1. GaBPAs in No. 156, -1.6% biaxial strain in the (0001) plane: DFT-LDA mean atomic volume 16.0 Å³/atom
2. ordered Cd0.2Zn0.8S in No. 160, -1% uniaxial strain along [0001]: DFT (PBEsol) mean atomic volume 20.2 Å³/atom
3. Mg2CdZnO4 in No. 12, +1% biaxial strain in the (100) plane: CHGNet 0.3.0 (machine-learned potential) mean atomic volume 11.0 Å³/atom
4. WHf2ReS5Se3 in No. 6: r2SCAN+D3(BJ) mean atomic volume 20.7 Å³/atom